r2SCAN+rVV10 gives SiO2-P2O5-La2O3-CaO glass (molar ratio 64.2:16:7.4:12.3) (remark: a learned potential made the glass) a gravimetric density of 2.950 g/cm³, a Young's modulus E of 57.3 GPa, an average number of nearest neighbors per cation of 4.58, a mean nearest-neighbour bond distance of 1.867 Å and a ΔE_form of -2.95 eV atom⁻¹. r2SCAN+rVV10 gives amorphous Ge18As16Sb5Te61 (remark: a learned potential made the glass) a gravimetric density of 5.414 g/cm³, a Young's modulus E of 20.0 GPa, an average number of nearest neighbors per atom of 2.65, a mean nearest-neighbour bond distance of 2.682 Å and a ΔE_form of 0.0732 eV atom⁻¹. r2SCAN+rVV10 gives Y2O3-doped Al2O3 glass (15 mol% Y2O3) (remark: a learned potential made the glass) a gravimetric density of 3.547 g/cm³, a Young's modulus E of 145 GPa, an average number of nearest neighbors per cation of 4.79, a mean nearest-neighbour bond distance of 1.910 Å and a ΔE_form of -3.33 eV atom⁻¹. r2SCAN+rVV10 gives Al2O3-HfO2-Sc2O3-Ta2O5 glass (molar ratio 28.8:48.5:12.1:10.6) (remark: a learned potential made the glass) a gravimetric density of 6.446 g/cm³, a Young's modulus E of 131 GPa, an average number of nearest neighbors per cation of 5.57, a mean nearest-neighbour bond distance of 1.987 Å and a ΔE_form of -3.45 eV atom⁻¹. r2SCAN+rVV10 predicts that Te58As42 glass (remark: a learned potential made the glass) has a gravimetric density of 5.409 g/cm³, a Young's modulus E of 19.6 GPa, an average number of nearest neighbors per atom of 2.51 and a ΔE_form of 0.118 eV atom⁻¹. r2SCAN+rVV10 predicts that ZnO-Al2O3-SiO2-In2O3 glass (molar ratio 44.6:17.2:28:10.2) (remark: a learned potential made the glass) has a gravimetric density of 4.310 g/cm³, a Young's modulus E of 100 GPa, an average number of nearest neighbors per cation of 4.45, a mean nearest-neighbour bond distance of 1.901 Å and a ΔE_form of -2.42 eV atom⁻¹. a learned potential predicts that SiO2-La2O3 glass (molar ratio 85.1:14.9) has a specific mass of 3.324 g/cm³, a number density of 66.20 atoms/nm³ and a coordination number averaged over all cations of 4.724. r2SCAN+rVV10 gives Se47Ge32S21 glass (remark: a learned potential made the glass) a gravimetric density of 3.687 g/cm³, a Young's modulus E of 15.2 GPa, an average number of nearest neighbors per atom of 2.64, a mean nearest-neighbour bond distance of 2.332 Å and a ΔE_form of -0.221 eV atom⁻¹.